First-principles data

NaWO3 (P-1), (001) surface; r2SCAN; workfunction 2.5 eV
Ca2MgTe3 (C2/m), (10-1) surface; r2SCAN+rVV10; IP 5.0 eV
Cs2Ba4CuZn4Ge5Si24 (I-4); r2SCAN; computed band gap 0.0 eV
ThAuIn (F-43m), (110) surface; r2SCAN; specific surface energy 1.4 J m⁻²
MnSi (manganese monosilicide) (Pnma); r2SCAN; modulus of rigidity (G) 89 GPa; modulus of elasticity 206 GPa
Ba4TiBi4 (P42/nmc); r2SCAN+rVV10; enthalpy of formation -1.0 eV/atom
Nb3ReAu2 (P2/m); r2SCAN; magnetization M 0.0 μB/atom
K4Bi3SbO12 (R-3); r2SCAN; magnetization M 0.0 μB/atom